Calculated properties

HfTa2Nb2C5 (space group Cm), biaxial ε∥ = -0.8%, (001) plane by PBEsol => average volume per atom 11.1 Å3/atom